gaseous Rh(acac)2⁻ (singlet, anion of: bis(acetylacetonato)rhodium) was studied in ωB97X-D3(BJ), where its Hirshfeld charge on the Rh atom equals 0.10 e and its Hirshfeld charge on each acetylacetonato ligand equals -0.55 e.
gaseous RhBr2⁻ (triplet, anion of: rhodium dibromide) was studied in ωB97X-D3(BJ), where its Hirshfeld charge on the Rh atom equals -0.02 e, its Hirshfeld charge on each Br atom equals -0.49 e, its Hirshfeld spin population on the Rh atom equals 1.82 and its Hirshfeld spin population on each Br atom equals 0.09.
Within ωB97X-D3(BJ), gaseous Rh(CO)4⁺ (singlet, cation of: tetracarbonylrhodium) is found to have a Hirshfeld charge on the Rh atom of 0.30 e and a Hirshfeld charge on each carbonyl ligand of 0.18 e.